Computed values

At the B3LYP-D4/C-PCM level, the first transition state in the aqueous cleavage of the In-As bond of InCl2(H2O)-AsH2 (a cluster model of InAs) by acid hydrolysis with H3O⁺ (3 further explicit waters, etchant at 1 mol/L, hydrolysis; at this point: 2 H transfers) shows an interatomic distance r(In-As) for the bond to the departing group of 2.588 angstrom and an imaginary frequency (absolute value) of 974 cm⁻¹.